CsK2CdF5 in Immm, no. 71 | HSE06 | ΔE_f -2.66 eV/atom
Ta2W3 in P4/mmm | HSE06 (remark: doubtful: it includes the strain energy of another functional's geometry) | ΔE_f -0.10 eV/atom
Ta3V3Si2 in R32, no. 155 | LDA | ΔE_f -0.37 eV/atom
InGa2Te2Se in Cm, sheet, 1 layer | rev-vdW-DF2 | ΔE_f -0.30 eV/atom
KHBr2 in I4/mcm, no. 140 | vdW-DF3-opt2 | ΔE_f -1.23 eV/atom
cadmium oxide (CdO) in I4/mcm, no. 140 | MACE-MPA-0 (machine-learned potential) | ΔE_f -1.10 eV/atom [observed: CdO (monteponite, Fm-3m): formation enthalpy = -61.7 kcal/mol (298 K)]
Ca2Pd6As3 in P-62m, no. 189 | PBEsol | ΔE_f -0.71 eV/atom
Cs6AgAu3I2 in C2, no. 5 | SevenNet-l3i5 (machine-learned potential) | ΔE_f -0.69 eV/atom
BaIrPdIn2 in P4/nmm | LDA (remark: doubtful: it includes the strain energy of another functional's geometry) | ΔE_f -0.40 eV/atom
MgTiAuAg in F-43m, no. 216 | LDA (remark: doubtful: it includes the strain energy of another functional's geometry) | ΔE_f -0.33 eV/atom
Ca2Pd6Ga in C2/m | PET-MAD-S 1.6 (machine-learned potential) | ΔE_f -0.67 eV/atom
NbMoCo4 in P-3m1, no. 164 | r2SCAN (remark: doubtful: it includes the strain energy of another functional's geometry) | ΔE_f 0.02 eV/atom
MnFe4Ni5 in P4/m | PET-OMat-S (machine-learned potential) | ΔE_f -0.05 eV/atom
RhPt in P4/nmm, no. 129 | HSE06 (remark: doubtful: it includes the strain energy of another functional's geometry) | ΔE_f -0.03 eV/atom
Fe7Co in I4/mmm, no. 139 | MACE-MPA-0 (machine-learned potential) | ΔE_f -0.01 eV/atom
MgYZn in P-62m, no. 189 | OFR2 (remark: doubtful: it includes the strain energy of another functional's geometry) | ΔE_f -0.31 eV/atom